Computed values

formula & space group & method & remark & highest phonon wavenumber at q = 0 (without LO–TO splitting) [cm-1] \\
\hline
orthorhombic Cr3C & No. 71 & MACE-MPA-0 (machine-learned potential) & without LO-TO splitting & 589 \\